tetragonal IrNb (P4/mmm, #123), point defect Cd_Ir, 1 out of 16
functional: r2SCAN meta-GGA
lattice constant a: 2.865 angstrom
c: 3.897 angstrom
⟨dNN⟩ (dopant site, 12-fold coordination): 2.899 angstrom
change in average atomic volume: 0.972 %

trigonal Pt9TiZr2 (P-3m1, #164)
functional: MACE-MPA-0 (machine-learned potential)
average volume per atom: 16.2 A^3/atom

trigonal BaO6OsTe (P312, #149)
functional: r2SCAN meta-GGA
lattice constant a: 5.324 angstrom
c: 5.731 angstrom

monoclinic Al3Se4Te2Tl3 (Cm, #8)
functional: PET-OMAD-S+D3(BJ) (machine-learned potential)
Hill-averaged shear modulus GH: 16.25 GPa
modulus of elasticity (Hill average): 41.90 GPa
highest zone-center phonon frequency of the computed cell: 424.0 cm⁻¹
polycrystalline Poisson's ratio ν (Hill average): 0.290

tetragonal NbRh (P4/mmm, #123)
functional: r2SCAN+D3(BJ)
density of states within about 0.2 eV of the Fermi energy: 0.770 states/eV per atom
Fermi velocity averaged over the Fermi surface: 6.472 10⁵ m/s

rhombohedral Cu4Mg3Zr (R-3m, #166)
functional: HSE06 hybrid DFT
remark: doubtful: it includes the strain energy of another functional's geometry
ΔHf: -0.08 eV/atom

triclinic GaO8V3 (P1, #1), point defect P_O (site 6 of 8), 1 out of 24
functional: rMS-RPBEl
total spin moment per cell: 5 μB

rhombohedral La2PtSe(11-20) surface (R-3m, #166), 12.4-Å-thick slab
functional: BEEF-vdW
density of states within about 0.2 eV of the Fermi energy: 0.660 states/eV per atom